r²SCAN on HSE06 geometries predicts that a germanium–sulfur defect pair (Ge_Al–S_N) in wurtzite AlN (charge +1, spin 1/2, about Cs symmetry, nucleus: Al with 4 N at 1.88 to 1.92 Å, 2.67 Å from the atom with the most spin, mean of 2 alike) (remark: this charge is never the stable one; the isotropic part lacks core polarization) has an isotropic ²⁷Al hyperfine coupling a of -14.5 MHz and an axial ²⁷Al hyperfine coupling b (A∥ = a + 2b) of 2.75 MHz. PBEsol on HSE06 geometries gives C on O's site next to La on Al's site in α-Al2O3 (R-3c) (charge +1, spin 1/2, about C1 symmetry, nucleus: Al with 4 O at 1.75 to 2.14 Å and 1 C at 1.94 Å, 1.94 Å from the atom with the most spin) (remark: this charge is never the stable one; the isotropic part lacks core polarization) an isotropic ²⁷Al hyperfine coupling a of 81.3 MHz and an axial ²⁷Al hyperfine coupling b (A∥ = a + 2b) of 7.34 MHz.